DFT results

Compound  Symmetry  Method  Result  expt.
V4S9Br4  P4/nmm, tetragonal  r2SCAN+rVV10  theoretical density 3.22 g/cm^3; decomposition energy (negative if stable) -17 meV/atom; cohesive energy per atom 4.03 eV/atom  -
Sr2RhAs  Cmcm  r2SCAN  theoretical density 5.98 g/cm^3; decomposition energy (negative if stable) 129 meV/atom; cohesive energy per atom 3.79 eV/atom; density of states at the Fermi level 0.22 per eV per atom  -
SrPdF4  I4/mcm, tetragonal  r2SCAN+rVV10  theoretical density 5.03 g/cm^3; decomposition energy (negative if stable) -3 meV/atom; cohesive energy per atom 4.51 eV/atom  density 5 g/cm³ (KBrF4 type, X-ray)
Ag2OsNbO6  C2, monoclinic  r2SCAN  theoretical density 7.17 g/cm^3; decomposition energy (negative if stable) 76 meV/atom; cohesive energy per atom 5.14 eV/atom  -
Cs3Sb2Te3  R3, rhombohedral  r2SCAN+rVV10  theoretical density 4.38 g/cm^3; decomposition energy (negative if stable) 75 meV/atom; cohesive energy per atom 2.71 eV/atom  -
hexagonal diamond Sn  P63/mmc  r2SCAN  theoretical density 5.57 g/cm^3; decomposition energy (negative if stable) 17 meV/atom; cohesive energy per atom 3.24 eV/atom; density of states at the Fermi level 0.02 per eV per atom  Sn (tetragonal, I41/amd): cohesive energy 3.14 eV per atom; Sn (white, tetragonal, I41/amd): density 7.287 g/cm³
TmBi2O4Br  P4/mmm, tetragonal  r2SCAN+rVV10  theoretical density 9.01 g/cm^3; decomposition energy (negative if stable) -67 meV/atom  -
Cs3PuO4(OH)2·3H2O  C2/c, monoclinic  r2SCAN+rVV10  theoretical density 4.76 g/cm^3; decomposition energy (negative if stable) -8 meV/atom; cohesive energy per atom 4.05 eV/atom  -
Nb6Co4Al3  C2/m, monoclinic  r2SCAN  theoretical density 7.57 g/cm^3; decomposition energy (negative if stable) 70 meV/atom; cohesive energy per atom 5.54 eV/atom; density of states at the Fermi level 0.70 per eV per atom  -
NaSiH3  Pnma, orthorhombic  r2SCAN  theoretical density 1.41 g/cm^3; cohesive energy per atom 2.65 eV/atom  -
CsInBr2  Amm2  r2SCAN+rVV10  theoretical density 4.73 g/cm^3; decomposition energy (negative if stable) 43 meV/atom; cohesive energy per atom 2.96 eV/atom  -
YFe4Co8  I4/mmm, tetragonal  r2SCAN  theoretical density 8.04 g/cm^3; cohesive energy per atom 4.76 eV/atom; density of states at the Fermi level 0.871 per eV per atom  -
ordered Cs0.8K0.2Br  I-4m2, tetragonal  r2SCAN+rVV10  theoretical density 4.06 g/cm^3; decomposition energy (negative if stable) 42 meV/atom; cohesive energy per atom 3.15 eV/atom  -
Sr2CoO3F  P4/nmm  r2SCAN  theoretical density 5.21 g/cm^3; decomposition energy (negative if stable) 35 meV/atom; cohesive energy per atom 5.20 eV/atom  -
Th4Pa3Tc3  P63mc, hexagonal  r2SCAN  theoretical density 12.47 g/cm^3; decomposition energy (negative if stable) -4 meV/atom; cohesive energy per atom 6.37 eV/atom; density of states at the Fermi level 1.16 per eV per atom  -
BeGa2SnAs4  I-4  r2SCAN  theoretical density 5.22 g/cm^3; decomposition energy (negative if stable) 2 meV/atom; cohesive energy per atom 3.38 eV/atom  -
BiBO3  Cc  r2SCAN  theoretical density 6.92 g/cm^3; cohesive energy per atom 5.38 eV/atom  -
Cs2HgF4  I4/mmm, tetragonal  r2SCAN  theoretical density 5.74 g/cm^3; decomposition energy (negative if stable) -21 meV/atom  -
SrLaBiCl2  P3m1, trigonal  r2SCAN  theoretical density 5.22 g/cm^3; decomposition energy (negative if stable) 112 meV/atom; cohesive energy per atom 4.25 eV/atom  -
CsMnFe3F12  R3m, rhombohedral  r2SCAN  theoretical density 3.38 g/cm^3; decomposition energy (negative if stable) -2 meV/atom; cohesive energy per atom 4.44 eV/atom  -
BaGe6  R-3c  r2SCAN  theoretical density 5.41 g/cm^3; decomposition energy (negative if stable) 142 meV/atom; cohesive energy per atom 3.74 eV/atom; density of states at the Fermi level 0.25 per eV per atom  -
Ca5B3C3N3  R3m, rhombohedral  r2SCAN+rVV10  theoretical density 2.47 g/cm^3; decomposition energy (negative if stable) 218 meV/atom; cohesive energy per atom 5.45 eV/atom; density of states at the Fermi level 0.34 per eV per atom  -
MnOs3  P63/mmc, hexagonal  r2SCAN  theoretical density 18.71 g/cm^3; cohesive energy per atom 6.93 eV/atom; density of states at the Fermi level 0.574 per eV per atom  -
TiV  Fd-3m, cubic  PBE  theoretical density 5.35 g/cm^3; decomposition energy (negative if stable) 101 meV/atom; cohesive energy per atom 5.23 eV/atom; density of states at the Fermi level 1.69 per eV per atom  -
EuIr2P2  P3221, trigonal  r2SCAN  theoretical density 10.90 g/cm^3; cohesive energy per atom 5.73 eV/atom  -
HfTaSi  Pnma  r2SCAN  theoretical density 12.25 g/cm^3; decomposition energy (negative if stable) -45 meV/atom; cohesive energy per atom 7.07 eV/atom; density of states at the Fermi level 0.47 per eV per atom  -
RaO2  I4/mmm, tetragonal  r2SCAN  theoretical density 7.89 g/cm^3; decomposition energy (negative if stable) -202 meV/atom; cohesive energy per atom 4.35 eV/atom  -
Ca7La2Os  P-3m1, trigonal  r2SCAN  theoretical density 2.98 g/cm^3; cohesive energy per atom 3.06 eV/atom  -
Be2(BO3)F  R32  r2SCAN  theoretical density 2.24 g/cm^3; decomposition energy (negative if stable) -73 meV/atom; cohesive energy per atom 6.32 eV/atom  -
VSe  P4/nmm, tetragonal  r2SCAN+rVV10  theoretical density 5.10 g/cm^3; cohesive energy per atom 4.50 eV/atom; density of states at the Fermi level 0.048 per eV per atom  -
Co3Ni4Cu  I4/mmm  r2SCAN  theoretical density 9.14 g/cm^3; decomposition energy (negative if stable) 57 meV/atom; cohesive energy per atom 4.54 eV/atom; density of states at the Fermi level 0.72 per eV per atom  -
GeAs4Te7  P3m1, trigonal  optB86b-vdW  theoretical density 6.40 g/cm^3; decomposition energy (negative if stable) 45 meV/atom; density of states at the Fermi level 0.07 per eV per atom  -